Simulation summary

[AM05] TaSiC2 [P3m1], -2.4% biaxial strain in the (0001) plane: density of states within about 0.4 eV of the Fermi level = 0.304 states/eV per atom